Calculated properties

- conversion of adsorbed 1,3-cyclohexadiene into cyclo[CH2CHCHCHCHCH]* and H* on Rh(111) precovered with 7.9 CO/nm², 1.01 nm² cell, chd: 1,3-cyclohexadiene: optB88-vdW//rev-vdW-DF2 (remark: not checked against measurements) reaction energy for separately adsorbed reactants and products -0.22 eV
- the reaction CH3CH2I* → C2H5* + I* on Ru(0001) precovered with 1.3 dmpd per nm², 1.59 nm² cell, dmpd: 2,4-dimethylpentadienyl: r²SCAN+rVV10//rev-vdW-DF2 (remark: not checked against measurements) reaction energy for separately adsorbed reactants and products -1.74 eV
- H abstraction from adsorbed SiH2OC(CF3)(CHC(CF3)(O)), giving SiHOC(CF3)(CHC(CF3)(O))* + H*, on Ir(100): r²SCAN+rVV10//rev-vdW-DF2 (remark: not checked against measurements) reaction energy for separately adsorbed reactants and products -1.34 eV